First-principles data

crystal; symmetry; system; method; result; lab value
Pt4S5Se3; Pm; -; r²SCAN+D3(BJ); "lattice constant a 6.259 Å; lattice constant b 3.613 Å; lattice constant c 10.39 Å; density 8.320 g/cm³; mean distance to the nearest neighbour 2.415 Å; β of the conventional cell 90.16 °"; -
In2S; Cmcm; -3% isotropic strain within the (001) plane; DFT (r2SCAN); "lattice constant a 3.837 Å; lattice constant b 12.23 Å; lattice constant c 5.995 Å; density 6.178 g/cm³; mean distance to the nearest neighbour 2.693 Å; shortest distance from S to its first shell of neighbours 2.661 Å"; unstrained In2S (phase not stated): density = 5.87 g/cm³
Pb2SeTe; Pmmn; -; DFT (r2SCAN); "lattice constant a 4.487 Å; lattice constant b 6.382 Å; lattice constant c 8.987 Å; density 8.015 g/cm³; mean distance to the nearest neighbour 3.119 Å"; -
Hg3Zn2Se5; R3m; -; DFT (PBEsol); "lattice constant a 4.182 Å; lattice constant c 51.79 Å; density 7.158 g/cm³; mean distance to the nearest neighbour 2.537 Å"; -
orthorhombic Cu2GeSe3; Imm2; -; DFT (r2SCAN); "lattice constant a 3.987 Å; lattice constant b 11.72 Å; lattice constant c 5.538 Å; density 5.602 g/cm³; mean distance to the nearest neighbour 2.386 Å; shortest distance from Cu to another atom 2.387 Å"; a = 5.589, c = 5.485 Å (298 K, on the paper's own axes), density = 5.57 g/cm³
Cd2OTe; I-42d; -; DFT (r2SCAN); "lattice constant a 5.797 Å; lattice constant c 11.33 Å; density 6.430 g/cm³; mean distance to the nearest neighbour 2.374 Å; shortest distance from O to its first shell of neighbours 2.218 Å; longest distance from O to its first shell of neighbours 2.218 Å"; -
Cd2Sn2P3Sb; C2; -; DFT (r2SCAN); "lattice constant a 13.33 Å; lattice constant b 6.060 Å; lattice constant c 6.122 Å; density 5.087 g/cm³; mean distance to the nearest neighbour 2.576 Å; β of the conventional cell 116.6 °"; -
AlB2N2P; I-4m2; at 10 GPa; DFT (r2SCAN); "lattice constant a 2.938 Å; lattice constant c 12.47 Å; density 3.320 g/cm³; mean distance to the nearest neighbour 1.747 Å; shortest distance from P to its first shell of neighbours 1.883 Å; longest distance from P to its first shell of neighbours 1.883 Å"; -
HfZrTi2Ta4Ge4; Amm2; at 8 GPa; DFT (r2SCAN); "lattice constant a 5.331 Å; lattice constant b 5.331 Å; lattice constant c 14.34 Å; density 11.24 g/cm³; mean distance to the nearest neighbour 2.660 Å; shortest distance from Ge to its first shell of neighbours 2.642 Å"; -
zinc-blende ZnSe; F-43m; -; DFT (r2SCAN); "lattice constant a 5.665 Å; density 5.275 g/cm³; mean distance to the nearest neighbour 2.453 Å; shortest distance from Zn to its first shell of neighbours 2.453 Å; longest distance from Zn to its first shell of neighbours 2.453 Å"; a = 5.668 Å (sphalerite, 298 K), density = 5.27 g/cm³ (300 K)
LaNi3Cu2; P6/mmm; -; DFT (r2SCAN); "lattice constant a 5.045 Å; lattice constant c 3.931 Å; density 8.470 g/cm³; mean distance to the nearest neighbour 2.524 Å; mean distance from La to its 18 nearest neighbours 3.103 Å"; -
Zr2AgAuZn2; P-6m2; -; DFT (r2SCAN); "lattice constant a 4.551 Å; lattice constant c 5.922 Å; density 9.663 g/cm³; mean distance to the nearest neighbour 2.727 Å; shortest distance from Ag to its first shell of neighbours 2.627 Å; longest distance from Ag to its first shell of neighbours 3.024 Å"; -
Mg4Cd2TeSe5; P1; -1% uniaxial strain parallel to [001]; DFT (PBEsol); "lattice constant a 7.407 Å; lattice constant b 7.445 Å; lattice constant c 7.355 Å; density 4.212 g/cm³; mean distance to the nearest neighbour 2.592 Å; shortest distance from Mg to its first shell of neighbours 2.554 Å"; -
In2GaAs2Sb; P3m1; -; DFT (r2SCAN); "lattice constant a 4.323 Å; lattice constant c 10.65 Å; density 5.497 g/cm³; mean distance to the nearest neighbour 2.591 Å; shortest distance from Ga to its first shell of neighbours 2.460 Å; longest distance from Ga to its first shell of neighbours 2.593 Å"; -
MgYAl4; P-3m1; -; DFT (r2SCAN); "lattice constant a 5.519 Å; lattice constant c 8.749 Å; density 3.182 g/cm³; mean distance to the nearest neighbour 2.845 Å"; MgYAl4 (MgZn2 type, P63/mmc): density = 3.48 g/cm³ (X-ray density, X-ray diffraction)
Co4Ga3Ge; P4/mmm; -; DFT (r2SCAN); "lattice constant a 2.859 Å; lattice constant c 11.46 Å; density 9.172 g/cm³; mean distance to the nearest neighbour 2.459 Å; shortest distance from Ga to its first shell of neighbours 2.463 Å; longest distance from Ga to its first shell of neighbours 2.524 Å"; -